evGW0@r2SCAN run on Br2HK (space group I4/mcm) finished: calculated band gap = 7.27 eV
DFT (PBEsol) run on YScAl4N6 (space group Pm), -1.2% uniaxial strain along [001] finished: mean electron mass = 0.32 m_e
DFT (r2SCAN) run on CdMg3P3Rb (space group Pmm2) finished: bulk modulus = 33 GPa
DFT (r2SCAN) run on Al2Cu2IrPt (space group Fmm2) finished: density of states within about 0.2 eV of the Fermi level = 0.474 states/eV per atom
hybrid DFT (HSE06) run on Be8HfTa3 (space group Fmmm) finished: density of states within about 0.4 eV of the Fermi level = 0.265 states/eV per atom
MS2 run on HgTaNi2 (space group P4/mmm) finished: density of states within about 0.2 eV of the Fermi level = 0.428 states/eV per atom, mean Fermi velocity = 4.265 10⁵ m/s
rVV10 run on Cl6GePb2 (space group R-3m) finished: density = 4.419 g/cm³, mean distance to the nearest neighbour = 2.873 Å, lattice constant a = 4.231 Å, lattice constant c = 50.89 Å, mean distance from the Cl site to its 3 nearest neighbours = 2.874 Å
PET-OMat-S (machine-learned potential) run on AlNaSi (space group P4/nmm), (001) plane strained biaxially by -2% (remark: without LO-TO splitting) finished: top optical phonon = 385 cm-1